FePd2Cu [P4/mmm] was studied in EAM (force field), where its G_VRH equals 47.32 GPa, its modulus of elasticity (Hill average) equals 129.6 GPa, its C11 equals 245.5 GPa, its C12 equals 105.4 GPa, its C13 equals 150.7 GPa and its C33 equals 181.6 GPa.

monoclinic copper cobalt sulfide (CuCoS₂) [P2₁/m, #11] was studied in N12 (remark: doubtful), where its me* equals 0.44 m_e.